Computed values

amorphous indium gallium oxide with an atomic In:Ga ratio of 1:2, O atom (bonded to 3 Ga; 2.82 Å from the defect) at an O vacancy holding one H (charge -1; as H on metal; the missing O was bonded to 3 Ga; nearest metals Ga at 1.6 Å, In at 2.2 Å, Ga at 2.3 Å, Ga at 2.9 Å and Ga at 3.4 Å) by HSE06 on r2SCAN geometries (remark: such values missed their lab check; a learned potential made the glass; metals trap two of the electrons, and in HSE06 such forms are almost never as stable as charge +1) => ¹⁷O quadrupole coupling constant (C_Q) 5.11 MHz
bare Ta(110), C atom (in C6H14NSi; bonded to 3 H and C; one of 4 alike) of reacted SiH3(NiPr2) (split into C6H14NSi (on Ta) and 3 × H (on Ta)), coverage 0.81 per nm² by PBEsol ΔSCF on r2SCAN+rVV10 geometries (remark: not checked against measurements; other products may be lower; the hole is probably overscreened in this small cell; a charge-transfer final state, so the main line may lie higher) => C 1s binding energy shift with respect to C bound to 3 H and another C in gaseous SiH3(NiPr2) (adsorbate-free surface's work function added) -0.79 eV
amorphous 2:1:2 indium-gallium-zinc oxide, O atom (bonded to 1 Ga and 2 Zn; to 1 Ga and 3 Zn without the defect; 3.25 Å from the defect) at an O vacancy (charge +2; the missing O was bonded to 1 In, 1 Ga and 1 Zn; nearest metals Ga at 1.9 Å, Zn at 2.0 Å, In at 2.6 Å, Ga at 3.3 Å and Ga at 3.3 Å) by r2SCAN meta-GGA (remark: not checked against measurements; a learned potential made the glass; includes a lasting rearrangement of the glass; without the cell's charged background, about 0.2 eV higher per unit of positive charge; with the core hole its sign may differ) => initial-state contribution to the O 1s binding energy shift from the average over O atoms in the defect-free film -0.27 eV, initial-state O 1s core-level binding energy shift relative to the same atom in the defect-free structure 0.08 eV
a Si vacancy with N in place of C beside it near the interface of nitrided SiO2 on the polar faces of 4H-SiC, 3.2 Å into the 4H-SiC from interface 1, the Si face, (0001), of 4H-SiC against nitrided SiO2 by HISS (remark: one site in one model; a broken-symmetry spin state; the same calculation in HSE06 missed its lab check) => Et − Ev (0/-1), 4H-SiC 1.94 eV
zinc-blende CdTe (space group F-43m), vacancy of Cd next to a vacancy of Cd, charge -2 by r2SCAN meta-GGA => Bader charge on a single Te atom at 4.6 Å from the defect centre -0.54 e, Bader charge on a single Te atom at 4.9 Å from the defect centre -0.61 e, average Bader charge of 2 Cd atoms 5.0 Å from the defect center 0.58 e, average Bader charge of 2 Cd atoms 5.9 Å from the defect center 0.58 e, average Bader charge of 2 Cd atoms 6.0 Å from the defect center 0.58 e, Bader charge on a single Cd atom at 6.8 Å from the defect centre 0.58 e
α-AlF3(01-12) at its fivefold site, ligand transfer F* + Hacac → acac* + HF, which hands acac to a top Al atom (originally bonded to 5 F), 1.92 nm² cell by r2SCAN+rVV10 => ZPE contribution to the adsorption energy of the unreacted adsorbed state 0.04 eV, zero-point energy correction to the reaction energy, from separated reactants to separated products -0.09 eV
GaAs (110) surface, otherwise clean, reaction CH3* + H* → CH4(g) (recombinative desorption) at two bonded surface atoms (Ga-CH3 and Bi-H), 1.35 nm² cell by rev-vdW-DF2//r2SCAN+rVV10 (remark: r2SCAN+rVV10 missed its lab check on barriers) => activation barrier 0.81 eV, reverse reaction barrier relative to the adsorbed product state 1.84 eV
reaction MoCp(CO)2(NO)* → MoCp(CO)(NO)* + CO* on Mo(321) precovered with 10.8 NH per nm², 1.67 nm² cell by harmonic transition-state theory on rev-vdW-DF2 (remark: this method missed its lab check on clean surfaces' barriers; the saddle has no imaginary mode on a rigid slab; an earlier saddle may be higher; may be too fast, as any rise to the separated fragments isn't counted) => log10 of the reactive sticking probability at 300 °C, assuming no blocking by the layer 0.0
gaseous AlCl2, name: aluminium dichloride by G0W0@ωB97X-D3(BJ)//ωB97X-D3(BJ) (remark: not checked against measurements) => electron binding energy of occupied level 1, numbered downward from the highest with degenerate levels taken together 9.1 eV, electron binding energy of occupied level 2, numbered downward from the highest with degenerate levels taken together 12.0 eV, electron binding energy of occupied level 3, numbered downward from the highest with degenerate levels taken together 12.2 eV, electron binding energy of occupied level 4, numbered downward from the highest with degenerate levels taken together 12.7 eV, electron binding energy of occupied level 5, numbered downward from the highest with degenerate levels taken together 13.4 eV, electron binding energy of occupied level 6, numbered downward from the highest with degenerate levels taken together 13.8 eV
Os (space group P63/mmc), interstitial N, under 1 bar each of NH3 and H2, if no compound forms by r2SCAN meta-GGA (remark: this method missed its lab check on heats of solution) => common logarithm of the equilibrium N-to-host atom ratio in solid solution at 100 °C -52.4, common logarithm of the equilibrium N-to-host atom ratio in solid solution at 400 °C -28.6, common logarithm of the equilibrium N-to-host atom ratio in solid solution at 800 °C -17.3
CHCCHCC(ads) on (Al,Co)-terminated CoAl(110) with I preadsorbed at 3.3 nm⁻², 0.91 nm² cell by r2SCAN+rVV10//rev-vdW-DF2 (remark: the same calculation in rev-vdW-DF2 missed its lab check on clean surfaces; the slab's lower magnetic state isn't used) => energy of formation from CH4(g) and H2(g) 7.36 eV, weakening of adsorption relative to the clean surface (positive if weaker) 0.93 eV
amorphous 3:1:1 indium-gallium-zinc oxide, Zn atom (bonded to 4 O at 1.84 to 2.17 Å), defect-free, quenched sample 5 by LAK on r2SCAN geometries (remark: such values missed their lab check; a learned potential made the glass) => C_Q (e²qQ/h) of ⁶⁷Zn -32.4 MHz
amorphous indium zinc oxide with an atomic In:Zn ratio of 2:1, O atom (neighbours Zn at 1.94 Å (which has 4 O), In at 2.11 Å (6 O), In at 2.15 Å (5 O)), defect-free, quenched sample 3, 1 eV broadening, energy scale calibrated to ZnO's measured peak by r2SCAN with half a core hole (remark: such values missed their lab check; a learned potential made the glass) => O K-edge onset energy (σ = 0.25 Mb) 530.83 eV, center of mass of the O K-edge XAS spectrum between 528 and 548 eV 538.33 eV, X-ray absorption peak energy Ep (O K edge, 1st of 2 peaks) 533.3 eV, photon energy of O K-edge absorption peak 2 of 2 537.6 eV
Sn in place of one Ti atom 3.1 Å below the Si/Ti-terminated TiSi(210) surface, axes b < c < a by r2SCAN+rVV10 on rescaled rev-vdW-DF2 geometries (remark: the same calculation in rev-vdW-DF2 missed its lab check on pure metals) => E_f(Sn_Ti) with μ_Sn from solid α-Sn and μ_Ti from solid Ti 4.21 eV, impurity segregation energy, E(this site) − E(same site type 5.1 Å deep) -0.68 eV
ruthenium silicide RuSi (space group Pm-3m, #221), vacancy-mediated Ni diffusion, on Si's site, paired with a vacancy of Si, rich limits set by the pure elements or spontaneous vacancies, ignoring other compounds by optB86b-vdW on r2SCAN geometries (remark: the same calculation in r2SCAN missed its lab check; may not be converged with the cell's size; diffusion in real samples may be far faster) => diffusion activation energy at the equilibrium vacancy concentration under Ru-rich conditions 2.81 eV, diffusion activation energy at the equilibrium vacancy concentration under Si-rich conditions 3.42 eV
Si vacancy near the Al2O3/4H-SiC(0001) interface, 3.3 Å into the 4H-SiC from interface 1, the Si face, (0001), of 4H-SiC against Al2O3, at a site bonded to 4 C by HSE06 hybrid DFT (remark: one site in one model; a metastable level; the defect moves or rebonds away from this site; this method missed its lab check) => Et − Ev (+1/0), 4H-SiC 2.11 eV, +1/0 transition level below the CBM of 4H-SiC 1.02 eV, Et − Ev (+1/0), a-Al2O3 3.66 eV, energy from the +1/0 transition level up to the amorphous Al2O3 CBM 1.78 eV, Et − Ev (0/-1), 4H-SiC 2.10 eV, 0/-1 transition level below the CBM of 4H-SiC 1.03 eV
hydroxylated α-Al2O3(0001), with 15.3 bridging OH per nm², band of the O-H stretch of weakly hydrogen-bonded OH bonded to two Al (one mode per cell) at the reacting site before the step O-MoCl4* + H2O → O-MoCl3(OH)* + HCl (earlier: MoCl5 binds at O-H and loses Cl as HCl), 1.4 nm² cell by r2SCAN+rVV10 (remark: not checked against measurements) => out-of-plane IR intensity per cell 120 km/mol
Si at the coincidence interface of Ru(0001) with two sheets of graphene, one solute atom per 0.82 nm², matched at 13:16 surface cells, rotated by 13.9°, graphene strained by -1% and -1% by r2SCAN+rVV10 (remark: not checked against measurements; an idealized interface, with no sites tried inside the graphene) => ΔE_seg for the most stable segregation site, bulk Ru substitutional reference (negative = attractive) -1.12 eV
the reaction Pt(CH3)3(Cp)* → Pt(cyclo[CCHCHCHCH])(CH3)3* + H* on Pt(111) by harmonic transition-state theory on r2SCAN+rVV10//rev-vdW-DF2 (remark: the same calculation in rev-vdW-DF2 missed its lab check on barriers; an adsorbate's ring lies on the surface, and has nearly left its metal; a pose with a barely broken bond is lower; the barrier may be too low, as DFT didn't follow the whole path) => log₁₀(k_−1/s⁻¹), reverse step, per site with θ = 1 for each reacting adsorbate, T = 300 °C -8.8
thermal ALD of ZrSi2 on Si-terminated ZrSi2(021) (axes c < a < b) from ZrI4, then SiH3Cl, doses: 10 Pa for 2 s then 100 Pa for 10 s, with 5 s purges by a mean-field microkinetic model on rev-vdW-DF2 (worse than guessing on published processes) (remark: this model missed its lab check; some by-products' volatility is assumed; rests on which adsorbates are assumed to crowd each other) => lower bound of the atomic layer deposition temperature window, scanned over 50–400 °C 350 °C, upper temperature limit of the ALD window (scanned from 50 to 400 °C) 400 °C
scandium nitride ScN (space group Fm-3m, #225), (110)-oriented surface, 15.9 Å slab, with a stepped cut in a cell of 4.50 × 6.36 Å by r2SCAN meta-GGA (remark: may be a surface state) => energy to raise an electron from the highest filled state to the vacuum level 3.76 eV
OH on fluorinated bixbyite Y2O3(111) (9.3 F/nm²), coverage 0.52 per nm², intact by HSE06-D3//r2SCAN+rVV10 (remark: not checked against measurements; the program warned about an electronic state; a self-trapped state could be lower; the gap nearly closes, so it's sensitive to the cell and method; one of several forms of this termination; a bond of the surface opens) => E_ads (negative for stable adsorption) -0.77 eV
reaction Ni(tmeda)Cl* + AlH(CH3)2Cl* → NiH(tmeda)Cl* + Al(CH3)2Cl* on Al-terminated NiAl(100), tmeda: tetramethylethylenediamine by harmonic transition-state theory on rev-vdW-DF2 (remark: this method missed its lab check on barriers; the barrier may be far too high, as the path may not begin at the reactant's lowest pose; no saddle, as the path falls straight to the products) => log₁₀(k_−1/s⁻¹), reverse step, per site with θ = 1 for each reacting adsorbate, T = 300 °C 6.2
amorphous gallium zinc oxide with an atomic Ga:Zn ratio of 1:5, O atom (bonded to 4 Zn; 2.64 Å from the defect) at an O vacancy holding one H (charge -1; as H on metal; the missing O was bonded to 2 Ga and 1 Zn; nearest metals Ga at 1.4 Å, Ga at 1.6 Å, Zn at 1.7 Å, Zn at 3.2 Å and Zn at 3.3 Å) by r2SCAN meta-GGA (remark: not checked against measurements; a learned potential made the glass; it may ionize in a larger cell; metals trap two of the electrons, and in HSE06 such forms are almost never as stable as charge +1; without the cell's charged background, about 0.2 eV higher per unit of positive charge; with the core hole its sign may differ) => initial-state contribution to the O 1s binding energy shift from the average over O atoms in the defect-free film -0.19 eV, initial-state O 1s core-level binding energy shift relative to the same atom in the defect-free structure -0.25 eV